First-principles data

At the LAK level, ordered Y2Se1.5S0.5Te in C2, no. 5 (remark: doubtful: it includes the strain energy of another functional's geometry) shows a mixing energy relative to Y2Se2Te and Y2S2Te in the Immm structure of 4.591 meV atom⁻¹.